With B2GP-PLYP-D3(BJ)//ωB97X-D3(BJ), we obtain for the reaction SnCl$_{2}$(OH)(g) + e⁻ → SnCl(OH)⁻(g) + Cl(g) (remark: not checked against measurements) an E$_{th}$ (thermochemical, 0 K) of 0.65 eV. Calculations on the process e⁻ + PtBr$_{2}$(CO) → PtBr$_{2}$⁻ + CO (DEA, gas phase) with r²SCAN-D4//ωB97X-D3(BJ) (remark: not checked against measurements) yield an E$_{th}$ (thermochemical, 0 K) of -1.43 eV. Calculations on the gas-phase ion-pair formation e⁻ + MoMeCl2 → MoCl2⁻ + CH3⁺ + e⁻ with ωB97M-V//ωB97X-D3(BJ) (remark: not checked against measurements) yield an E$_{th}$ (thermochemical, 0 K) of 9.84 eV. Calculations on the gas-phase dissociative ionization e⁻ + CF3CH2I → CH2ICF2⁺ + F + 2 e⁻ (parent molecule: 1,1,1-trifluoro-2-iodoethane) with CCSD(T)//ωB97X-D3(BJ) yield an E$_{th}$ (thermochemical, 0 K) of 12.97 eV. Calculations on the gas-phase dissociative electron attachment e⁻ + ScCp2 → ScCp + Cp⁻ with B2GP-PLYP-D3(BJ)//ωB97X-D3(BJ) (remark: not checked against measurements) yield an E$_{th}$ (thermochemical, 0 K) of 2.82 eV. With r²SCAN-D4//ωB97X-D3(BJ), we obtain for the gas-phase dissociative electron attachment e⁻ + In(allyl)Me → In(allyl)⁻ + CH3 (remark: not checked against measurements) an E$_{th}$ (thermochemical, 0 K) of 0.41 eV. With PBE0-D3(BJ)//ωB97X-D3(BJ), we obtain for the electron-induced dipolar dissociation of gaseous TeOF$_{3}$ into F⁻ and TeOF$_{2}$⁺ (remark: not checked against measurements) an E$_{th}$ (thermochemical, 0 K) of 9.64 eV. Calculations on the gas-phase dissociative electron attachment e⁻ + ZrCpCl → ZrCl + Cp⁻ with r²SCAN-D4//ωB97X-D3(BJ) (remark: not checked against measurements; a ground state's spin is unsure) yield an E$_{th}$ (thermochemical, 0 K) of 3.06 eV.